Calculated properties

## CuBa2TeO6 (I4/mmm), (110) biaxial strain, ε = +2%
DFT-PBEsol results
net magnetic moment μ: 0.09 μB/atom

## MoTaS4 (P-3m1)
DFT (LDA) results
remark: doubtful: it includes the strain energy of another functional's geometry
ΔHf: -1.14 eV/atom

## SnZr2O6 (C2)
HSE06+D3(BJ)-ATM results
calculated smallest valence-to-conduction band gap at the same k-point: 5.456 eV

## Ga4InAsSb4 (R3m), (0001) biaxial strain, ε = -1%
DFT-PBEsol results
DOS within ~0.2 eV of EF: 0.059 states/eV per atom
strain energy: 2.142 meV/atom
avg. in-plane stress (+ = tension): -1.121 GPa